Computed values

orthorhombic CaEuFe4Si4 (Cmmm) | DFT-PBEsol | heat of formation: -0.55 eV/atom
trigonal PdAl6Ge2 (P31m), neutral missing Ge atom (VGe), cell size N_atoms = 27 | r2SCAN-L | DOS within ~0.4 eV of EF: 0.282 states/eV per atom
monoclinic In2AlPSb2 (Cm), Mg-on-Al substitution (MgAl) (next to 2 P and 2 Sb), 1 out of 6 | DFT-PBEsol | energy of substitution: -0.18 eV
hexagonal RaIn2P2 (P63/mmc) | DFT-r2SCAN | computed largest Eg near the Fermi energy: 0.250 eV | computed electronic gap between occupied and empty levels: 0.250 eV
trigonal MgSc3In2(10-10) surface (P-3m1), 12.9 Å slab | DFT-HSE06 | DOS within ~0.2 eV of EF: 0.653 states/eV per atom
Al3PAs2 (P63mc) | DFT-r2SCAN | heat of formation: -0.66 eV/atom
vesignieite BaH2Cu3V2O10 (C2/m), neutral missing Cu atom (Va_Cu) (2-fold site), 36-atom cell, chemical potentials of the pure elements | DFT-PBEsol (remark: not the ground state; doubtful) | defect formation enthalpy ΔHf: 1.54 eV
glaserite-type K3YV2O8 | DFT-PBEsol | computed largest Eg near the Fermi energy: 3.325 eV | computed electronic gap between occupied and empty levels: 3.325 eV
trirutile-type Li2GeF6(001) surface, 8.8 Å slab | DFT-PBEsol | E_vac − E_VBM: 8.38 eV
tetragonal SrIr2GaSn (P4/nmm) | DFT-PBEsol | DOS within ~0.4 eV of EF: 0.440 states/eV per atom
TiMo3 (Immm), (010) surface, 6.6 Å film | DFT-HSE06 | DOS within ~0.2 eV of EF: 0.991 states/eV per atom
Fe2Ir (C2/m), (110) surface, 10.5 Å film | DFT-PBEsol | surface energy γ: 3.19 J m-2